Computed values

crystal & symmetry & system & theory & remark & isotropic hyperfine coupling constant of ¹⁷⁷Hf [MHz] & ¹⁷⁷Hf dipolar HFC A$_{dip}$ (A∥ = A$_{iso}$ + 2A_dip) [MHz] \\
\hline
orthorhombic hafnium oxide & Pca2$_1$, no. 29 & Ta–H defect pair (Ta$_{\mathrm{Hf}}$–H$_{\mathrm{i}}$), charge -3, spin 1/2, about C1 symmetry, nucleus: Hf with 7 O at 2.06 to 2.19 Å, 3.48 Å from the atom with the most spin & HSE06 & hardly checked against measurements for such a metal; the electron may be partly the host's own; the isotropic part lacks core polarization & 14.1 & -0.41 \\
HfZrO4 & Pc & Al on Zr's site next to Ta on Hf's site, polar orthorhombic phase, Hf and Zr in alternate (001) planes, charge +1, spin 1/2, about C1 symmetry, nucleus: Hf with 7 O at 2.01 to 2.32 Å, 2.32 Å from the atom with the most spin & DD-PBE0 on HSE06 geometries & hardly checked against measurements for such a metal; a lower, rearranged state exists; the isotropic part lacks core polarization & -10.4 & -0.18 \\
hexagonal La2O3 & P-3m1 & Hf on La's site next to interstitial H, charge -1, spin 1/2, about Cs symmetry, nucleus: Hf with 5 O at 2.05 to 2.12 Å and 1 H at 2.10 Å, part of the defect, 4.13 Å from the atom with the most spin & DD-PBE0 on HSE06 geometries & hardly checked against measurements for such a metal; a lower, rearranged state exists; the cell is far too small for this state; the isotropic part lacks core polarization & 11.8 & 0.34 \\
α-alumina & R$\bar{3}$c, no. 167 & Hf–Zr defect pair (Hf$_{\mathrm{Al}}$–Zr$_{\mathrm{Al}}$), charge +1, spin 1/2, about C3 symmetry, nucleus: Hf with 6 O at 2.00 to 2.13 Å, part of the defect, 2.75 Å from the atom with the most spin & HSE06 & hardly checked against measurements for such a metal; the orbital term is left out, and may be large; the isotropic part lacks core polarization & 4.21 & 4.24 \\
hafnon (hafnium silicate) & - & Ti atom occupying a Hf lattice site, charge +1, spin 1/2, about C1 symmetry, nucleus: Hf with 8 O at 2.06 to 2.32 Å, 2.13 Å from the atom with the most spin & r2SCAN on HSE06 geometries & the isotropic part lacks core polarization & -16.1 & -0.58 \\